Simulation summary

With r²SCAN, we obtain for InCu3Ag (P-1) (remark: doubtful: it includes the strain energy of another functional's geometry) an E_f of 0.04 eV per atom.
Calculations on Ge3Pb6C (R3m) with r²SCAN yield an E_f of 0.54 eV per atom.
With r²SCAN+rVV10, we obtain for C13H10N4Se5 (C2) (remark: doubtful: it includes the strain energy of another functional's geometry) an E_f of 0.13 eV per atom.
Calculations on Sn2GaIn2Mg (Ibam) with GGA-PBEsol yield an E_f of -0.03 eV per atom.
With PET-OMat-S (machine-learned potential), we obtain for Ga2In3P2As3 (Imm2) an E_f of -0.26 eV per atom.
With HSE06, we obtain for Ti6ZrHfGe4 (Amm2) (remark: doubtful: it includes the strain energy of another functional's geometry) an E_f of -0.67 eV per atom.
Calculations on CaMg2AsSb (P3m1) with PET-OMat-S (machine-learned potential) yield an E_f of -0.80 eV per atom.
With r²SCAN, we obtain for CsMnVF6 (P-31c) an E_f of -3.11 eV per atom.
With SCAN, we obtain for NiPtBa2O6 (Fm-3m) (remark: doubtful: it includes the strain energy of another functional's geometry) an E_f of -1.83 eV per atom.
Calculations on Nb3C4 (Immm) with RPA@r²SCAN yield an E_f of 0.24 eV per atom.
With PET-OMat-S (machine-learned potential), we obtain for Bi4Hf4Cd3Mg (Amm2) an E_f of -0.11 eV per atom.
Calculations on MgInSnAs (P4mm) with TM yield an E_f of -0.13 eV per atom.
Calculations on SnV2HfS8 (P2/m) with optB86b-vdW (remark: doubtful: it includes the strain energy of another functional's geometry) yield an E_f of -1.00 eV per atom.
With vdW-DF-cx, we obtain for IrTaGe (P-43m) (remark: doubtful: it includes the strain energy of another functional's geometry) an E_f of -0.24 eV per atom.
With r²SCAN, we obtain for Cu2Se3 (Cmcm) (remark: doubtful: it includes the strain energy of another functional's geometry) an E_f of -0.02 eV per atom.
Calculations on Ag2PtTi (P21/m) with GGA-PBEsol yield an E_f of -0.35 eV per atom.
Calculations on HgZnS2 (R3m) with GGA-PBEsol yield an E_f of -0.46 eV per atom.
With PET-OMAD-S (machine-learned potential), we obtain for SiC7 (Cm) an E_f of 0.40 eV per atom.
With r²SCAN+SOC, we obtain for SnZn2Au8 (C2/m) (remark: doubtful: it includes the strain energy of another functional's geometry) an E_f of -0.10 eV per atom.
Calculations on AsSBr (P-1) with rVV10 yield an E_f of -0.48 eV per atom.
With r²SCAN, we obtain for Bi2Zn2Ba (P-3m1) an E_f of -0.45 eV per atom.
Calculations on HgSbTe2 (Amm2) with PET-MAD-S 1.6 (machine-learned potential) yield an E_f of -0.03 eV per atom.
Calculations on SrCd2Sn2 (P21/m) with r²SCAN yield an E_f of -0.38 eV per atom.
Calculations on Ca3SrGe4O12 (Pm) with r²SCAN (remark: doubtful: it includes the strain energy of another functional's geometry) yield an E_f of -2.49 eV per atom.
Calculations on Mg2Ni3Si (R-3m) with RPA@r²SCAN yield an E_f of -0.42 eV per atom.
Calculations on Zr4PSe5 (C2/m) with HSE06 yield an E_f of -1.56 eV per atom.
Calculations on Pb3SnS2SeTe (I4mm) with SCAN+rVV10 (remark: doubtful: it includes the strain energy of another functional's geometry) yield an E_f of -0.46 eV per atom.
With GGA-PBEsol, we obtain for T1-phase NbNaO3 (remark: doubtful) an E_f of -2.60 eV per atom. As measured, NbNaO3 (Pbcm) has a formation enthalpy of -1315.9 kJ/mol (298 K).
Calculations on IrAu5 (C2/m) with r²SCAN yield an E_f of 0.20 eV per atom.
With GGA-PBEsol, we obtain for Ge2Sn7C3 (Cm) an E_f of 0.54 eV per atom.
With vdW-DF-C09, we obtain for ZnHgMg2SeTe3 (Amm2) (remark: doubtful: it includes the strain energy of another functional's geometry) an E_f of -0.59 eV per atom.
With TM, we obtain for AuCsC2 (P42/mmc) an E_f of 0.25 eV per atom.